Calculated properties

Within PET-OMAD-S (machine-learned potential), NbMo15 (Pm-3m) is found to have a softest optical mode frequency at q = 0 (negative if unstable) of 144.6 cm^-1.

Within rev-vdW-DF2, NbPtS2Se2 (Pm) is found to have a V/N of 20 A^3/atom.

Ca2ZnO3 (P-3m1) was studied in PBEsol, where its softest optical mode frequency at q = 0 (negative if unstable) equals 89.08 cm^-1, its average electronic part of the relative permittivity equals 4.305, its n_avg (long-wavelength limit, mean over directions) equals 2.075 and its birefringence (ne − no) equals -0.044.

SnGeSeTe (R3m) was studied in PBEsol, where its elastic constant C33 equals 56.01 GPa, its elastic constant C44 equals 39.63 GPa, its Poisson's ratio (Hill) equals 0.228, its aggregate compressional wave velocity VP equals 3.667 km/s, its isotropic aggregate VS equals 2.176 km/s and its θD from the mean sound velocity equals 241.1 K.

PdNiSn4 (P4/mmm) (+2.25% uniaxial strain along [001]) was studied in HSE06, where its density of states within about 0.2 eV of the Fermi energy equals 0.308 states/eV per atom.

Within PET-OMat-S+D3(BJ) (machine-learned potential), La2In2SeS5 (Cm) is found to have a ΔHf of -1.3 eV per atom.

RbGaAsH (P63mc) (on the lattice of RbAlAsH) was studied in HSE06, where its elastic constant C33 equals 49.33 GPa, its elastic constant C44 equals 21.51 GPa, its Poisson's ratio (Hill) equals 0.219, its aggregate compressional wave velocity VP equals 4.006 km/s, its isotropic aggregate VS equals 2.402 km/s and its θD from the mean sound velocity equals 276.9 K.

Ge3Cl4Br2 (P-3m1) (on the lattice of Sn3Cl4Br2) was studied in r2SCAN+rVV10, where its average nearest-neighbor distance equals 2.810 angstrom and its average Ge-site bond length (6 nearest neighbors) equals 2.824 angstrom.

Within PET-OMat-S (machine-learned potential), NbCr4Mo5 (P4/mmm) (remark: without LO-TO splitting) is found to have a highest Γ-point phonon frequency of 299 cm^-1.

CdSc2Zr (P4/mmm) was studied in BEEF-vdW, where its ΔHf equals -0.2 eV per atom.

BiTeF (P63mc) was studied in PET-MAD-S 1.6+D3(BJ) (machine-learned potential), where its ΔHf equals -1.2 eV per atom.

Within r2SCAN+D3(BJ), fcc Ar (remark: doubtful: two programs disagree under rVV10) is found to have a V/N of 37 A^3/atom.